Simulation summary

Si2H6 adsorbed on Ni-terminated δ-Ni2Si(100) (axes b < a < c) precovered with 2.9 CH2CHCH2 per nm² (1.05 nm² cell) was studied in rev-vdW-DF2 (remark: the layer rearranges into a higher form than its reference, and a lower one may exist; it may split as it lands), where its closest Si(ads)–Ni(surf) contact equals 2.25 Å, its closest H(ads)–Ni(surf) contact equals 1.55 Å, its r_max(Si–H), adsorbate-internal bonds equals 1.77 Å and its length of the Si–Si bond in the adsorbed state equals 2.35 Å.